[LAK on r2SCAN geometries] amorphous multicomponent oxide with In, Ga and Zn cations in a mole ratio of 1:4:1, O atom (bonded to 2 Ga and 1 Zn; 2.54 Å from the defect) at an O vacancy holding one H (charge -1; as H on metal; the missing O was bonded to 3 Ga and 1 Zn; nearest metals Ga at 1.5 Å, Ga at 1.8 Å, Zn at 2.2 Å, Ga at 2.4 Å and Zn at 3.4 Å) (remark: such values missed their lab check; a learned potential made the glass; it may ionize in a larger cell; metals trap two of the electrons, and in HSE06 such forms are almost never as stable as charge +1): ¹⁷O quadrupolar coupling constant C_Q = 5.37 MHz